Computed values

| formula | space group | theory | remark | energy of mixing from KCaBr3 and KCaI3 in the Cmcm structure [meV/atom] |
|---|---|---|---|---|
| Br1 Ca1 I2 K1 | Cmcm, orthorhombic | LDA | doubtful: it includes the strain energy of another functional's geometry | -4.926 |